Calculated properties

revPBE+D3(BJ) gives an isolated sheet of Ga$_{3}$Te$_{2}$S (remark: doubtful: it includes the strain energy of another functional's geometry) an energy of mixing from GaS and GaTe as such sheets of 11.34 meV/atom.

vdW-DF-cx gives an isolated sheet of Ga$_{2}$TeS (remark: doubtful: it includes the strain energy of another functional's geometry) an energy of mixing from GaS and GaTe as such sheets of 31.86 meV/atom.